First-principles data

1. a-SiO₂ slab with 4.1 surface OH per nm², dicarbonyl(cyclopentadienyl)(ethyl)ruthenium adsorbed, A = 1.45 nm² per cell: r2SCAN+rVV10 (remark: not checked against measurements; one patch of a glass that a learned potential made; the slab has a lower form) E_ads of the molecule (negative = bound) -1.08 eV
2. amorphous HfO2 with 6.7 OH per nm², (cyclopentadienyl)tris(dimethylamido)hafnium adsorbed on a full inhibitor layer of hexafluoroacetylacetone (enol) (bound by Hhfac + OH* → C5HO2F6* + H2O; 2.5 per nm²), 1.19 nm² cell: HSE06-D3(BJ)//r2SCAN+rVV10 (remark: not checked against measurements; one patch of a glass that a learned potential made) E_ads of the molecule (negative = bound) -0.61 eV
3. Ru (0001), bare, Hf(NO3)4 adsorbed on a full inhibitor layer of butanethiol (bound by BuSH → C4H9S* + ½ H2; 5.7 per nm²), less one molecule per cell,, A = 1.57 nm² per cell: rev-vdW-DF2//r2SCAN+rVV10 (remark: not checked against measurements; the adsorbed precursor is ionized, so this holds only at about one per cell) E_ads of the molecule (negative = bound) -0.99 eV
4. a-Al₂O₃ slab with 7.2 surface OH per nm², dicarbonyl(methylcyclopentadienyl)(nitrosyl)molybdenum adsorbed on a full inhibitor layer of acetic acid (bound by AcOH + OH* → C2H3O2* + H2O; 5.4 per nm²), A = 1.11 nm² per cell: ωB97M-V//r2SCAN+rVV10 (remark: not checked against measurements; one patch of a glass that a learned potential made; the reference layer relaxed to a lower form; the slab has a lower form) E_ads of the molecule (negative = bound) -0.77 eV
5. bare W(110), isopropoxodimethylaluminium adsorbed on a full inhibitor layer of (dimethylamino)trimethylsilane (bound by SiMe3(NMe2) → SiC5H14N* + ½ H2; 2.0 per nm²), 1.48 nm² cell: optB88-vdW//r2SCAN+rVV10 (remark: not checked against measurements) E_ads of the molecule (negative = bound) -0.68 eV
6. amorphous Si₃N₄ surface with 4.3 NH₂ nm⁻² and 4.3 NH nm⁻², RuO4 adsorbed on a full inhibitor layer of butanal (bound by butanal → C4H8O*; 0.9 per nm²), A = 1.16 nm² per cell: HSE06-D3(BJ)//r2SCAN+rVV10 (remark: not checked against measurements; one patch of a glass that a learned potential made; the slab has a lower form) E_ads of the molecule (negative = bound) -0.73 eV
7. bare TiN(100) surface, bis(ethylcyclopentadienyl)ruthenium adsorbed on a full inhibitor layer of butanethiol (bound by BuSH → C4H9S* + ½ H2; 5.6 per nm²), A = 1.78 nm² per cell: rev-vdW-DF2//r2SCAN+rVV10 (remark: not checked against measurements; its electronic state is in doubt; the reference layer relaxed to a lower form) E_ads of the molecule (negative = bound) -0.41 eV